Calculated properties

## cubic PtCuMnSc [F4̄3m]
DFT-HSE06 results
lowest optical phonon at the zone centre (negative if imaginary): 93.52 cm⁻¹

## orthorhombic Sb₃AlP₃As [Amm2]
PET-MAD-S 1.6 (machine-learned potential) results
remark: doubtful: it relaxed to a cell whose proportions differ from the given one's by over 8%
volume: 22.3 Å³ per atom

## rhombohedral Nb₂KCsO₆ [R3m]
optPBE-vdW results
highest zone-centre vibration of the computed cell: 822.0 cm⁻¹

## rhombohedral AgZn₃Ba₂ [R3̄m]
DFT-PBEsol results
bulk modulus: 39 GPa

## monoclinic SnGeSi₂O₈ [C2/m]
DFT (LDA) results
hole mass (harmonic mean over directions): 1.288 m_e

## WMo2AlN4 [P3m1]
MS1 results
density of states within about 0.2 eV of the Fermi level: 0.571 states/eV per atom

## Pb5S4Te [R-3m]
DFT-r2SCAN results
remark: doubtful
mean electron mass: 0.17 electron masses

## monoclinic AlZn₂Y₃ [C2/m]
DFT-r2SCAN results
density of states within about 0.4 eV of the Fermi level: 0.684 states/eV per atom
highest zone-centre vibration of the computed cell: 263.7 cm⁻¹

## Cs2HgGeSe4 [I-42m]
DFT-r2SCAN results
static permittivity: 9.6

## monoclinic Tl₂YLaS₄ [P2/m], (001) biaxial strain, ε = +1.6%
DFT-PBEsol results
remark: without LO-TO splitting
top optical phonon: 256 cm⁻¹

## hexagonal PtLaP [P6₃/mmc]
SevenNet-0 (machine-learned potential) results
volume: 21.4 Å³ per atom

## KNaCdSnS4 [I-4]
PET-OMAD-S (machine-learned potential) results
volume: 26.4 Å³ per atom